DFT results

Formula, System, Theory, Remark, Result
"(0001) face of wurtzite-structure ZnO after hydroxylation, carrying 5.6 OH bridges per nm²", "C atom (in C4H10AlO; bonded to 3 H and C; one of 2 alike) of the adsorbed product of the step O-H* + AlMe2(OiPr) → O-AlMe(OiPr)* + CH4, coverage 0.92 per nm²", r2SCAN ΔSCF on r2SCAN+rVV10 geometries, "its lab check passed, but had no case like this; the slab has an unscreened polarization field; the slab's own field lowers the top's lines by roughly 0.2 eV against the substrate's; the product may have lower forms", "core-level C 1s binding energy (from the vacuum level of the adsorbate-free surface, calibrated to one measured line) 288.33 eV"
"Zn-O bond-breaking reaction between HF and Zn(OH)(H2O)2-OZn(OH)(H2O)2 in water (model cluster for oxides of In, Ga, Zn or Sn, including IGZO and ITO)", "3 further explicit waters, etchant at 1 mol/L, an alternative to the lowest path found, a path on which the metal first binds the new group", ωB97M-V/C-PCM//B3LYP-D4, "this method missed its lab check; the metal has fewer neighbors than in many solids, so may react far more easily than its film; the metal may hold too few waters; ωB97M-V's barriers on metals are below measured ones; forms with a further bridge, which can be much lower, were left out", Gibbs energy barrier at 25 °C (largest rise from the reactants or any minimum reached first) 32.4 kJ/mol